DFT results

Calculations on Hg2SiO4 [Fddd, orthorhombic] with r²SCAN+D4 yield an εs of 10. With r2SCAN, we obtain for Zn2Ga2O5 (zinc gallium oxide) [R3m, rhombohedral] an εs of 12. Calculations on Zr3TiO8 [I-42m] with r2SCAN yield an εs of 38. Calculations on Y2Si3O9 [P63/mcm, hexagonal] with r2SCAN yield an εs of 8. Calculations on Ba6La2Ga4O15 (barium lanthanum gallium oxide) [Cc, monoclinic] with r2SCAN yield an εs of 28. Experimentally, Ti2Ca3O7 (Cmc21) has a static permittivity of 55 (ceramic, 298 K, at 1 MHz). Calculations on Ruddlesden-Popper Ti2Ca3O7 with r2SCAN yield an εs of 72. Calculations on Er2GeO5 [C2/c, monoclinic] with HSE06 yield an εs of 9. Calculations on Dy3CoO6 (dysprosium cobalt oxide) [Cmc21, orthorhombic] with r²SCAN, with HSE06's ε∞ yield an εs of 15.